| Formula | Symmetry | Case | Functional | Remark | Result |
|---|---|---|---|---|---|
| RuNi3Cu2 | P3m1 | - | BLYP | - | density of states N(E) averaged over approximately EF ± 0.2 eV 1.244 states/eV per atom; spin polarisation in the vicinity of the Fermi level -36.46 %; largest local magnetic moment (spin contribution) 0.620 Bohr magnetons |
| Ta3Ir3Ge2Si | P-62m | - | r2SCAN-L | doubtful: the average over energy may be far from the value at the Fermi level itself, and can even change the other way | density of states N(E) averaged over approximately EF ± 0.2 eV 0.822 states/eV per atom |
| PdAu2Zn5 | I4/mmm | at a pressure of 12 GPa | r2SCAN | - | density of states N(E) averaged over approximately EF ± 0.2 eV 0.201 states/eV per atom |
| GeBi2Se4 | R-3m | (0001) in-plane biaxial strain of +1.6%, no out-of-plane cell relaxation | LDA | - | density of states N(E) averaged over approximately EF ± 0.2 eV 0.459 states/eV per atom |
| MgPt5Sn | P4/mmm | - | r2SCAN | - | density of states N(E) averaged over approximately EF ± 0.2 eV 0.633 states/eV per atom |
| tetragonal BaNi2As2 | I4/mmm | - | r2SCAN | - | density of states N(E) averaged over approximately EF ± 0.2 eV 0.720 states/eV per atom |
| A15 Nb3Si | - | -1.5% isotropic strain within the (001) plane | PBEsol | - | density of states N(E) averaged over approximately EF ± 0.2 eV 1.225 states/eV per atom; average in-plane normal stress (+ tensile, − compressive) -5.836 GPa |
| Co2Pd6Ni | Fmmm | - | PBEsol | - | density of states N(E) averaged over approximately EF ± 0.2 eV 1.043 states/eV per atom; spin polarisation in the vicinity of the Fermi level -65.67 %; largest local magnetic moment (spin contribution) 2.024 Bohr magnetons |
| InBiS2 | R-3m | +2.4% isotropic strain within the (0001) plane | r2SCAN+rVV10 | - | density of states N(E) averaged over approximately EF ± 0.2 eV 0.143 states/eV per atom |
| HfMo2N2 | Immm | - | optB88-vdW | - | density of states N(E) averaged over approximately EF ± 0.2 eV 0.473 states/eV per atom |
| Ti2VMoC4 | C2/m | - | HSE06 | - | density of states N(E) averaged over approximately EF ± 0.2 eV 0.310 states/eV per atom |
| Mn2Rh3As | P-3m1 | - | PBEsol | - | density of states N(E) averaged over approximately EF ± 0.2 eV 0.697 states/eV per atom; spin polarisation in the vicinity of the Fermi level -6.00 %; largest local magnetic moment (spin contribution) 3.692 Bohr magnetons |
| Pt5AuP | P4/mmm | - | HSE06 | - | density of states N(E) averaged over approximately EF ± 0.2 eV 0.469 states/eV per atom |
| Ni2Ge | P-62m | +1% biaxial strain in the (0001) plane | r2SCAN | - | density of states N(E) averaged over approximately EF ± 0.2 eV 0.370 states/eV per atom; energy relative to the unstrained structure 1.593 meV atom⁻¹; average in-plane normal stress (+ tensile, − compressive) 2.108 GPa |
| MoCo3SiGe3 | P1 | at 2.5 GPa | r2SCAN | - | density of states N(E) averaged over approximately EF ± 0.2 eV 0.755 states/eV per atom |
| Mg2Pd2Ga3 | C2/m | with the lattice vectors of Mg2Ni2Ga3 | PBEsol | - | density of states N(E) averaged over approximately EF ± 0.2 eV 0.313 states/eV per atom |
| PtNi2Ga | I-4m2 | at a pressure of 5 GPa | MS1 | - | density of states N(E) averaged over approximately EF ± 0.2 eV 1.286 states/eV per atom; average electron speed at the Fermi level 2.201 10⁵ m/s |
| Cr2PdTe6 | P-31m | +1% uniaxial strain along [11-20] | optB88-vdW | - | density of states N(E) averaged over approximately EF ± 0.2 eV 0.438 states/eV per atom; spin polarisation in the vicinity of the Fermi level 33.42 %; largest local magnetic moment (spin contribution) 2.739 Bohr magnetons |
| Fe4PtPd | F-43m | +2% uniaxial strain parallel to [001] | BEEF-vdW | - | density of states N(E) averaged over approximately EF ± 0.2 eV 0.712 states/eV per atom; spin polarisation in the vicinity of the Fermi level -5.33 %; largest local magnetic moment (spin contribution) 2.372 Bohr magnetons |
| TaIr3Al2 | P4/mmm | at a pressure of 10 GPa | r2SCAN | - | density of states N(E) averaged over approximately EF ± 0.2 eV 0.245 states/eV per atom |
| AlSb | Cmcm | - | WC | - | density of states N(E) averaged over approximately EF ± 0.2 eV 0.329 states/eV per atom; average electron speed at the Fermi level 8.552 10⁵ m/s |
| NdMg2La | Fm-3m | - | r2SCAN | not the ground state | density of states N(E) averaged over approximately EF ± 0.2 eV 2.807 states/eV per atom; average electron speed at the Fermi level 1.277 10⁵ m/s; spin polarisation in the vicinity of the Fermi level 72.02 %; largest local magnetic moment (spin contribution) 3.254 Bohr magnetons |
| Ta4Mo3 | I4/mmm | - | WC | - | density of states N(E) averaged over approximately EF ± 0.2 eV 0.839 states/eV per atom |
| Mg6SnAl | P4/mmm | +1.5% isotropic strain within the (100) plane | r2SCAN | - | density of states N(E) averaged over approximately EF ± 0.2 eV 0.397 states/eV per atom; energy relative to the unstrained structure 3.089 meV atom⁻¹; average in-plane normal stress (+ tensile, − compressive) 1.298 GPa |